First-principles data

formula; symmetry; system; theory; remark; substitution energy E_sub [eV]
Y₃Mn₂Ni₇; No. 12; Re at the Mn position, on 1 of 6 sublattice sites; DFT-LDA; doubtful: it includes the strain energy of another functional's geometry; -0.07
Ga₃Al₄P₄As₃; No. 160; S at the P position (site 2 of 4), on 1 of 12 sublattice sites; r2SCAN+rVV10; doubtful: it includes the strain energy of another functional's geometry; 0.46
Ti₆Al₂O; No. 225; Mo at the Ti position, on 1 of 24 sublattice sites; PET-MAD-S 1.6 (machine-learned potential); -; 0.50
ordered Cd₀.₇₅Hg₀.₂₅Se₀.₅Te₀.₅; No. 8; S at the Te position (next to 2 Cd and 2 Hg), on 1 of 8 sublattice sites; DFT-LDA; doubtful: it includes the strain energy of another functional's geometry; -0.39
rhombohedral GeTe; -; Pb at the Ge position, on 1 of 27 sublattice sites; AM05; doubtful: it includes the strain energy of another functional's geometry; -0.30
TaZn₃; No. 194; Mn at the Ta position (site 2 of 2), on 1 of 12 sublattice sites; MACE-MPA-0 (machine-learned potential); -; 0.35
Sr3IrN3; P63/m; O substituting for N, 1 in 12; MACE-MPA-0 (machine-learned potential); -; -3.31
Ti₂InN MAX phase; -; B at the N position, on 1 of 8 sublattice sites; GGA-PBEsol; -; 2.52